Simulation summary

We ran HSEsol on Cs2GeI2Cl2 (Fmm2) and found that its computed minimum direct band gap is 2.94 eV, its computed E_gap with SO coupling is 2.87 eV, its mass per unit volume is 4.00 g/cm3 and its E_hull (compound itself excluded from the hull) is -14 meV atom⁻¹.